First-principles data

1. Al2O3 on GaN(0001), Ga atom (bonded to 1 H at 1.66 Å and 3 N at 1.92 to 1.94 Å; bonded to the added H; 0.9 Å into the GaN from the interface at the Ga face (0001) of GaN) at an O vacancy with added 2 H (charge +2; 0.9 Å into the amorphous Al2O3 from the interface at the Ga face (0001) of GaN) in a stack: hybrid DFT (HSE06) (remark: one small model of the interface; the glass has partly ordered) q_Ga (IAO, ground state) 0.75 e
2. SiO₂ on (11̄00)-oriented GaN, Ga atom (bonded to 1 H at 1.54 Å and 3 N at 1.97 to 2.01 Å; bonded to the added H; 0.7 Å into the GaN from the interface) at an N vacancy with added 2 H (charge 0; spin moment 1 μB; 0.3 Å into the amorphous SiO2 from the interface) in a stack: hybrid DFT (HSE06) (remark: one small model of the interface; atoms move off their sites; a lower structure may be missing) q_Ga (IAO, ground state) 0.67 e
3. pseudomorphic Al₀.₂₅Ga₀.₇₅N/GaN(0001), Ga atom (bonded to 3 N at 1.93 Å; 2.0 Å from the defect's centre; 6.2 Å into the GaN from the interface at the Ga face (0001) of GaN) at an N vacancy (charge +1; 6.2 Å into the GaN from the interface at the N face (000-1) of GaN) in a stack: hybrid DFT (HSE06) (remark: one small model of the interface; the alloy is an ordered stand-in) q_Ga (IAO, ground state) 0.69 e
4. Al₀.₂₅Ga₀.₇₅N with SiO₂ films on its polar faces, Ga atom (bonded to 3 N at 1.90 to 1.96 Å and 1 F at 1.99 Å; bonded to the added F; 0.9 Å into the Al0.25Ga0.75N from the interface at the metal face (0001) of Al0.25Ga0.75N) at a Ga dangling bond (backed by three N) with added F (charge 0; 0.2 Å into the Al0.25Ga0.75N from the interface at the metal face (0001) of Al0.25Ga0.75N) in a stack: hybrid DFT (HSE06) (remark: one small model of the interface) q_Ga (IAO, ground state) 1.02 e